Computed values

When PbTi2SnO6 (P4/mmm) is calculated with GGA-PBE (remark: without LO-TO splitting), the highest zone-center phonon is 678 cm⁻¹.

When tetragonal InGaAl2N4 (P-42m, #111) (+3% biaxial strain in the (100) plane) is calculated with LDA, the lattice constant c is 4.648 Å, the density is 5.165 g/cm³, the mean distance to the nearest neighbour is 1.946 Å, the shortest distance from Ga to its first shell of neighbours is 1.971 Å, the longest distance from Ga to its first shell of neighbours is 1.971 Å and the strain normal to the (100) plane is -3.621 %.

We ran MACE-MPA-0+D3(BJ) (machine-learned potential) on hexagonal MgAl2SiO6 (P-6m2, #187) (remark: without LO-TO splitting) and found that its highest zone-center phonon is 963 cm⁻¹.

We ran BLYP on cubic NaNbO3 (Pm-3m, #221) (remark: doubtful) and found that its electron effective mass is 0.40 electron masses.